First-principles data

- Mo-site-doped 2H-MoTe2 (P63/mmc) with an atomic ratio W/(Mo + W) of 4.17% (5.4×10²⁰ cm⁻³), bulk layered crystal, periodic array of neutral dopants, at the undoped r2SCAN+rVV10 lattice, no spin-orbit coupling: HSE06 on r2SCAN+rVV10 geometries (remark: not checked against measurements) energy of the conduction valley at K relative to the band edge (undoped host) 0.176 eV, change on doping in the energy of the conduction valley at K relative to the band edge -0.001 eV, depth of the valence valley at K below the valence band edge (undoped host) 0.052 eV, change on doping in the depth of the valence valley at K below the valence band edge -0.006 eV